K2HgCl4 (C2/m), (010) surface, 10.4 Å film
functional: r2SCAN+D4
theoretical lowest direct bandgap: 3.328 eV

(112̄0) ordered Hg₀.₅Zn₀.₅Se₀.₅Te₀.₅ surface (P3m1), 10.7 Å thick layer
functional: PBEsol
conduction band minimum below the vacuum level: 4.3 eV

TiTaN (P3m1)
functional: optPBE-vdW
density of electronic states g(E) within roughly 0.4 eV on either side of the Fermi level: 0.337 states/eV per atom

Ti₄NbGa₃ (I4/mcm)
functional: r²SCAN
theoretical band gap: 0.0 eV

Al₂Ga₄Te₃S₃ (Cm)
functional: SCAN+rVV10
ΔE_f: -0.6 eV atom⁻¹

Y3AlO (R-3m)
functional: r²SCAN
unit-cell parameter a: 6.673 Å
c-axis lattice parameter: 8.178 Å

La₄GeAsS₂ (P2/m), neutral antisite As on the S sublattice (As(S)) (site 1 of 2), cell size N_atoms = 32
functional: HSE06
density of electronic states g(E) within roughly 0.4 eV on either side of the Fermi level: 0.199 states/eV per atom

TiNb₂Mo₅ (I4/mmm)
functional: SCAN+rVV10
density of electronic states g(E) within roughly 0.4 eV on either side of the Fermi level: 0.769 states/eV per atom

WPt₁₂ (Im3̄)
functional: HSE06
density of electronic states g(E) within roughly 0.4 eV on either side of the Fermi level: 0.756 states/eV per atom

Bi₅SbSe₃Te₆, sheet
functional: mTASK
remark: doubtful
ionization potential (IP): 5.6 eV

Sn₂Si₉C (P3m1), P substitutional on Si (P(Si)) (site 6 of 9), on 1 of 27 sublattice sites
functional: HSE06
substitution energy E_sub: 0.5 eV

monoclinic Ba₂TiO₄, Rh substitutional on Ti (Rh(Ti)), on 1 of 4 sublattice sites
functional: GAM
theoretical ε(lowest unoccupied) − ε(highest occupied): 0.476 eV

CaNi4Sb2 (P42/mnm)
functional: r²SCAN
density of electronic states g(E) within roughly 0.4 eV on either side of the Fermi level: 0.847 states/eV per atom

Na2LaSbS4 (P2/m)
functional: PET-OMAD-S (machine-learned potential)
θ_D from the mean sound velocity: 259.5 K

MgCuAs (P3m1)
functional: r²SCAN
density of electronic states g(E) within roughly 0.2 eV on either side of the Fermi level: 0.095 states/eV per atom

Y₅Al₃C₄ (P4/mbm), P substitutional on C (P(C)) (next to 1 Al), on 1 of 16 sublattice sites
functional: r2SCAN-L
remark: doubtful: it includes the strain energy of another functional's geometry
substitution energy E_sub: -0.7 eV

ordered MgS₀.₂₅Te₀.₇₅ (Pmn2₁), O substitutional on S (O(S)), on 1 of 4 sublattice sites
functional: r2SCANh
theoretical largest gap near E_F: 2.913 eV
theoretical ε(lowest unoccupied) − ε(highest occupied): 2.913 eV

(112̄0) FeCo₃Pd₂ surface (P3m1), 3.9 Å thick layer
functional: EAM (force field)
surface energy per unit area: 2.0 J/m2

TaNiGa (F-43m), neutral Ta-on-Ga antisite, 24-atom cell
functional: r²SCAN
average outward relaxation of the first-neighbor shell around the defect: 0.012 Å
largest displacement of a host atom: 0.043 Å

Sc₄RhPd₂In (R3̄m), Au substitutional on Pd (Au(Pd)), on 1 of 8 sublattice sites
functional: HISS
density of electronic states g(E) within roughly 0.4 eV on either side of the Fermi level: 0.414 states/eV per atom

(110) RhNi₄Al₅ surface (P4/mmm), 8.2 Å thick layer
functional: HSE06
theoretical band gap: 0.0 eV

Y₂ScRh₃ (P4/mmm)
functional: WC
remark: doubtful: it includes the strain energy of another functional's geometry
ΔE_f: -0.9 eV atom⁻¹

ordered SrAl₀.₅In₀.₅ (Cm)
functional: r²SCAN
density of electronic states g(E) within roughly 0.4 eV on either side of the Fermi level: 0.616 states/eV per atom

TaPdTe₅ (Cmcm)
functional: LDA
density of electronic states g(E) within roughly 0.4 eV on either side of the Fermi level: 0.330 states/eV per atom